Simulation summary

compound & space group & method & result \\
\hline
CrMg5S6 & C2/m & DFT-r2SCAN & mean Bader charge (Mg) 1.71 e; mean Bader charge (Cr) 1.26 e; mean Bader charge (S) -1.63 e \\
AgTl4Na3I8 & R-3m & r²SCAN+rVV10 & mean Bader charge (Na) 0.86 e; mean Bader charge (Tl) 0.58 e; mean Bader charge (Ag) 0.43 e; mean Bader charge (I) -0.67 e \\
BaSb2Se4 & P2_1/c & r²SCAN+rVV10 & mean Bader charge (Ba) 1.48 e; mean Bader charge (Sb) 1.00 e; mean Bader charge (Se) -0.87 e \\
Ir3Rh12Mn & P4/mmm & DFT-r2SCAN & mean Bader charge (Mn) 0.89 e; mean Bader charge (Rh) -0.03 e; mean Bader charge (Ir) -0.17 e \\